transition-state theory on r2SCAN+rVV10 with PBEsol's prefactor gives isolated In(ads) at step B (triangular microfacet) of Hf(0001) (remark: this method missed its lab check on barriers; the slab's magnetism may be an artefact; the prefactor is assumed, and may be tenfold off) a rate per path of descending the step by exchange (25 °C) of 3.5e+06 s⁻¹, a rate per path of descending the step by exchange (100 °C) of 5.2e+07 s⁻¹, a rate per path of descending the step by exchange (250 °C) of 1.1e+09 s⁻¹ and a rate per path of descending the step by exchange (400 °C) of 6.3e+09 s⁻¹.
transition-state theory on r2SCAN+rVV10 gives a single Nb adatom at an A step (with a square microfacet) of Os(0001) (remark: this method missed its lab check on barriers; the prefactor is assumed, and may be tenfold off) a rate per path of descending the step by exchange (25 °C) of 0.0010 s⁻¹, a rate per path of descending the step by exchange (100 °C) of 1.3 s⁻¹, a rate per path of descending the step by exchange (250 °C) of 4500 s⁻¹ and a rate per path of descending the step by exchange (400 °C) of 410000 s⁻¹.
transition-state theory on r2SCAN+rVV10 gives a single Ta adatom at an A step (with a square microfacet) of Re(0001) (remark: this method missed its lab check on barriers; the prefactor is assumed, and may be tenfold off) a rate per path of descending the step by exchange (25 °C) of 250 s⁻¹, a rate per path of descending the step by exchange (100 °C) of 24000 s⁻¹, a rate per path of descending the step by exchange (250 °C) of 4.5e+06 s⁻¹ and a rate per path of descending the step by exchange (400 °C) of 8.2e+07 s⁻¹.
transition-state theory on RPBE with PBEsol's prefactor gives a single Zr adatom at a B step (with a triangular microfacet) of Ru(0001) (remark: the same calculation in r2SCAN+rVV10 missed its lab check on barriers; the prefactor is assumed, and may be tenfold off) a rate per path of descending the step by exchange (25 °C) of 43 s⁻¹, a rate per path of descending the step by exchange (100 °C) of 6400 s⁻¹, a rate per path of descending the step by exchange (250 °C) of 1.9e+06 s⁻¹ and a rate per path of descending the step by exchange (400 °C) of 4.6e+07 s⁻¹.
transition-state theory on r2SCAN+rVV10 predicts that isolated Bi(ads) at step B (triangular microfacet) of Ag(111) (remark: this method missed its lab check on barriers; the prefactor is assumed, and may be tenfold off; only a scale, as the barrier is under 3 kT) has a rate per path of descending the step by exchange (25 °C) of 9.2e+11 s⁻¹, a rate per path of descending the step by exchange (100 °C) of 9.7e+11 s⁻¹, a rate per path of descending the step by exchange (250 °C) of 1e+12 s⁻¹ and a rate per path of descending the step by exchange (400 °C) of 1.1e+12 s⁻¹.
transition-state theory on r2SCAN+rVV10 gives a single Au adatom at an A step (with a square microfacet) of Zn(0001) (remark: this method missed its lab check on barriers; probably depends on the cell's size; the prefactor is assumed, and may be tenfold off; only a scale, as the barrier is under 3 kT) a rate per path of descending the step by exchange (25 °C) of 6.1e+11 s⁻¹, a rate per path of descending the step by exchange (100 °C) of 7.1e+11 s⁻¹, a rate per path of descending the step by exchange (250 °C) of 8.4e+11 s⁻¹ and a rate per path of descending the step by exchange (400 °C) of 9.2e+11 s⁻¹.
transition-state theory on PBEsol with r2SCAN+rVV10's prefactor gives a lone Zr adatom at a step of Mo(110) whose edge runs along a close-packed row (remark: the same calculation in r2SCAN+rVV10 missed its lab check on barriers; the prefactor is assumed, and may be tenfold off) a rate per path of descending the step by exchange (25 °C) of 0.0022 s⁻¹, a rate per path of descending the step by exchange (100 °C) of 2.1 s⁻¹, a rate per path of descending the step by exchange (250 °C) of 5500 s⁻¹ and a rate per path of descending the step by exchange (400 °C) of 430000 s⁻¹.
transition-state theory on r2SCAN+rVV10 with PBEsol's prefactor predicts that a single Sb adatom at a B step (with a triangular microfacet) of Pd(111) (remark: this method missed its lab check on barriers; the slab's magnetism may be an artefact; the prefactor is assumed, and may be tenfold off; only a scale, as the barrier is under 3 kT) has a rate per path of descending the step by exchange (25 °C) of 3.7e+11 s⁻¹, a rate per path of descending the step by exchange (100 °C) of 5.3e+11 s⁻¹, a rate per path of descending the step by exchange (250 °C) of 8e+11 s⁻¹ and a rate per path of descending the step by exchange (400 °C) of 1e+12 s⁻¹.
transition-state theory on r2SCAN+rVV10 with RPBE's prefactor predicts that an Ni monomer at a step with a close-packed edge row on Ni(100) (remark: this method missed its lab check on barriers; the prefactor is assumed, and may be tenfold off) has a rate per path of descending the step by exchange (25 °C) of 0.0040 s⁻¹, a rate per path of descending the step by exchange (100 °C) of 4.1 s⁻¹, a rate per path of descending the step by exchange (250 °C) of 11000 s⁻¹ and a rate per path of descending the step by exchange (400 °C) of 850000 s⁻¹.
transition-state theory on RPBE with PBEsol's prefactor gives a lone Ni adatom at a step of V(110) whose edge runs along a close-packed row (remark: the same calculation in r2SCAN+rVV10 missed its lab check on barriers; the adatom is metastable, as it's lower once it enters or rearranges the surface; the prefactor is assumed, and may be tenfold off) a rate per path of descending the step by exchange (25 °C) of 290000 s⁻¹, a rate per path of descending the step by exchange (100 °C) of 6.9e+06 s⁻¹, a rate per path of descending the step by exchange (250 °C) of 2.6e+08 s⁻¹ and a rate per path of descending the step by exchange (400 °C) of 1.9e+09 s⁻¹.
transition-state theory on r2SCAN+rVV10 with PBEsol's prefactor gives a single Ta adatom at a B step (with a triangular microfacet) of Pt(111) (remark: this method missed its lab check on barriers; the adatom is metastable, as it's lower once it enters or rearranges the surface; the slab's magnetism may be an artefact; the prefactor is assumed, and may be tenfold off; only a scale, as the barrier is under 3 kT) a rate per path of descending the step by exchange (100 °C) of 2.9e+11 s⁻¹, a rate per path of descending the step by exchange (250 °C) of 5.8e+11 s⁻¹ and a rate per path of descending the step by exchange (400 °C) of 8.5e+11 s⁻¹.
transition-state theory on RPBE with PBEsol's prefactor predicts that a single Mo adatom at an A step (with a square microfacet) of Zr(0001) (remark: the same calculation in r2SCAN+rVV10 missed its lab check on barriers; the slab's magnetism may be an artefact; the prefactor is assumed, and may be tenfold off; only a scale, as the barrier is under 3 kT) has a rate per path of descending the step by exchange (100 °C) of 3e+11 s⁻¹, a rate per path of descending the step by exchange (250 °C) of 6.3e+11 s⁻¹ and a rate per path of descending the step by exchange (400 °C) of 9.4e+11 s⁻¹.